Simulation summary

* elementary step Rh(acac)3* → Rh(CH3C(O)CHC(CH2)O)(acac)2* + H* on Rh(211) with 4.5 Si nm⁻² preadsorbed, 1.78 nm² cell, acac: acetylacetonate: RPBE//rev-vdW-DF2 (remark: the reactant is unbound in this method, so this means little) barrier height from the adsorbed reactant to the transition state 0.64 eV
* reaction Ru(acac)2(CO)2* → Ru(CH3C(O)CC(CH3)O)(acac)(CO)2* + H* on Al-terminated RuAl(100) precovered with 1.9 acac per nm², 1.61 nm² cell, acac: acetylacetonate: r²SCAN+rVV10//rev-vdW-DF2 (remark: the same calculation in rev-vdW-DF2 missed its lab check on clean surfaces' barriers; an adsorbed state may be short-lived) barrier height from the adsorbed reactant to the transition state 0.54 eV
* dissociation of adsorbed MoOI3 into MoI3* and O* on Si-terminated Mo5Si3(110): rev-vdW-DF2 (remark: this method missed its lab check) barrier height from the adsorbed reactant to the transition state 0.18 eV
* the reaction Ir(acac)(CO)2* → Ir(CH3C(O)CC(CH3)O)(CO)2* + H* on Ir(211) precovered with 5.5 H per nm², 1.82 nm² cell, acac: acetylacetonate: optB88-vdW//rev-vdW-DF2 (remark: the same calculation in rev-vdW-DF2 missed its lab check on clean surfaces' barriers; an adsorbed state may be short-lived; the barrier may be far too high, as the path may not begin at the reactant's lowest pose) barrier height from the adsorbed reactant to the transition state 0.76 eV
* CHCHCC* fragmentation step giving CHCC* + CH* on a Ti5Si3(0001) slab with an Si/Ti mixed termination: rev-vdW-DF2 (remark: this method missed its lab check; the program warned about an electronic state; a much lower path may exist) barrier height from the adsorbed reactant to the transition state 1.56 eV
* reaction Ru(CH2CHCHCH2)(PhEt)* → Ru(CH2CHCHCH2)* + PhEt* on Ru(10-15) precovered with 5.9 O per nm², 1.69 nm² cell, PhEt: ethylbenzene: rev-vdW-DF2 (remark: this method missed its lab check on clean surfaces' barriers; the layer rearranges into a higher form than its reference, and a lower one may exist; the search may have missed a lower arrangement of the layer; a lower path, on which other bonds change too, may exist; only an estimate, as no saddle converged) barrier height from the adsorbed reactant to the transition state 0.52 eV, ETS relative to the gas-phase reactant -2.42 eV
* the reaction HF* → F* + H* on Si-terminated MnP-type RhSi(011) (axes b < a < c) precovered with 10.1 F per nm², 1.58 nm² cell: r²SCAN+rVV10//rev-vdW-DF2 (remark: the same calculation in rev-vdW-DF2 missed its lab check on clean surfaces' barriers; the surface itself rearranges; the layer rearranges into a lower form than its reference; the layer has a lower arrangement that the search missed; counts from the reactant's rearranged layer; the top may be too high, as its layer is in a higher form than the reactant's; may include a further rebuilding of the surface) barrier height from the adsorbed reactant to the transition state 0.49 eV
* surface reaction AlH(CH3)2Cl* → AlH(CH3)2* + Cl* over θ-CuAl2(101) (Al/Cu termination): optB88-vdW//rev-vdW-DF2 (remark: the same calculation in rev-vdW-DF2 missed its lab check; a bond is so stretched that an adsorbate may be little more than its pieces) barrier height from the adsorbed reactant to the transition state 0.27 eV
* RuCl4(ad) → RuCl3(ad) + Cl(ad) on RuSi(110) (CsCl prototype, Ru/Si-terminated) with CH3 precoverage 7.2 nm⁻², supercell area of 0.97 nm²: optB88-vdW//rev-vdW-DF2 (remark: the same calculation in rev-vdW-DF2 missed its lab check on clean surfaces' barriers; the surface itself rearranges; the layer rearranges into a higher form than its reference, and a lower one may exist; the saddle has no imaginary mode on a rigid slab) barrier height from the adsorbed reactant to the transition state 0.81 eV
* Al(CH3CH(CH2)CH3)Cl_ads → AlCl_ads + CH3CH(CH2)CH3_ads on Al-terminated D023-ZrAl3(110): r²SCAN+rVV10//rev-vdW-DF2 (remark: the same calculation in rev-vdW-DF2 missed its lab check) barrier height from the adsorbed reactant to the transition state 0.54 eV
* reaction Co(CH3CH(CH3)NC(CH2)NCH(CH3)CH3)* → Co* + CH3CH(CH3)NC(CH2)NCH(CH3)CH3* on Co/Si-terminated CoSi2(110): optB88-vdW//rev-vdW-DF2 (remark: the same calculation in rev-vdW-DF2 missed its lab check; the saddle has no imaginary mode on a rigid slab; the barrier may be too low, as DFT didn't follow the whole path) barrier height from the adsorbed reactant to the transition state 0.74 eV
* the reaction (CH3)2NNH2* → N(CH3)2* + NH2* on Mo(110) precovered with 5.3 Br per nm², 1.12 nm² cell: rev-vdW-DF2 (remark: this method missed its lab check on clean surfaces' barriers; the layer rearranges into a higher form than its reference, and a lower one may exist) barrier height from the adsorbed reactant to the transition state 0.44 eV, transition-state destabilization relative to the clean surface, both energies referenced to the gas (positive = less stable) 0.77 eV
* conversion of cyclo[C(CH3)CH2CH2CH2CH]* to cyclo[C(CH3)CH2CH2CHCH]* plus H* on the (210)-oriented, Si-terminated HfSi slab (axes b < c < a): RPBE//rev-vdW-DF2 (remark: the reactant is unbound in this method, so this means little) barrier height from the adsorbed reactant to the transition state 1.05 eV
* dmap release from surface-bound AlH2(dmap) on Al-terminated Ni2Al3(10-11), with both fragments remaining adsorbed, dmap: 1-dimethylamino-2-propoxide: RPBE//rev-vdW-DF2 (remark: the surface itself rearranges; the barrier may be too low, as DFT didn't follow the whole path; DFT didn't follow the whole path) barrier height from the adsorbed reactant to the transition state 1.45 eV, ETS relative to the gas-phase reactant 0.05 eV
* SiHCl3* → SiCl3* + H* step on Si-terminated t-WSi2(112) at a N(CH3)2 precoverage of 4.0 nm⁻², supercell area of 1.24 nm²: optB88-vdW//rev-vdW-DF2 (remark: the same calculation in rev-vdW-DF2 missed its lab check on clean surfaces' barriers; the barrier may be too low, as DFT didn't follow the whole path) barrier height from the adsorbed reactant to the transition state 0.86 eV, ETS relative to the gas-phase reactant 0.35 eV
* Al(CH3CH(CH2)CH3)2Cl* → Al(CH3CH(CH2)CH3)2* + Cl* on the Al-terminated NiAl(100) surface: RPBE//rev-vdW-DF2 barrier height from the adsorbed reactant to the transition state 0.15 eV, ETS relative to the gas-phase reactant -0.57 eV
* reaction Mo(CH3NCH2)(N(CH3)2)3* → Mo(N(CH3)2)3* + CH3NCH2* on Mo/Si-terminated tetragonal MoSi2(110): rev-vdW-DF2 (remark: this method missed its lab check) barrier height from the adsorbed reactant to the transition state 1.00 eV
* AlH(CH3)2* → Al(CH3)2* + H*, Al/Sc-terminated Al3Sc(111), 2.5 acac nm⁻² precoverage, 2.03 nm² cell, acac: acetylacetonate: optB88-vdW//rev-vdW-DF2 (remark: the same calculation in rev-vdW-DF2 missed its lab check on clean surfaces' barriers; the layer rearranges into a higher form than its reference, and a lower one may exist) barrier height from the adsorbed reactant to the transition state 0.34 eV, activation barrier for the back reaction starting from separately adsorbed products 1.08 eV, ETS relative to the gas-phase reactant -1.10 eV
* reaction HfH(NH2)CpCl* → HfH(NH2)Cl* + (Cp)* on Hf/N-terminated HfN(100): optB88-vdW//rev-vdW-DF2 (remark: the same calculation in rev-vdW-DF2 missed its lab check) barrier height from the adsorbed reactant to the transition state 1.80 eV
* the reaction SiH2Cl2* → SiH2Cl* + Cl* on Si-terminated NbSi2(10-12) precovered with 13.7 Si per nm², 1.53 nm² cell: rev-vdW-DF2 (remark: this method missed its lab check on clean surfaces' barriers; the layer has a lower arrangement that the search missed) barrier height from the adsorbed reactant to the transition state 0.62 eV, ETS relative to the gas-phase reactant 0.18 eV
* SiF2CH3* → CH3* + SiF2* on the Si-terminated ZrSi2(021) surface (c < a < b): r²SCAN+rVV10//rev-vdW-DF2 (remark: the same calculation in rev-vdW-DF2 missed its lab check) barrier height from the adsorbed reactant to the transition state 1.74 eV
* elementary step P(CH3)3* → P(CH3)2* + CH3* over Al/Cu-terminated η2-CuAl(001) with lattice axes ordered b < c < a: optB88-vdW//rev-vdW-DF2 (remark: the same calculation in rev-vdW-DF2 missed its lab check) barrier height from the adsorbed reactant to the transition state 1.69 eV, ETS relative to the gas-phase reactant 0.27 eV
* reaction SiCH3* → CH3* + Si* on Si-terminated NiSi2(111) precovered with 5.2 CH3 per nm², supercell area of 1.15 nm²: r²SCAN+rVV10//rev-vdW-DF2 (remark: the same calculation in rev-vdW-DF2 missed its lab check on clean surfaces' barriers) barrier height from the adsorbed reactant to the transition state 1.20 eV, activation barrier for the back reaction starting from separately adsorbed products 1.33 eV, transition-state destabilization relative to the clean surface, both energies referenced to the gas (positive = less stable) 0.14 eV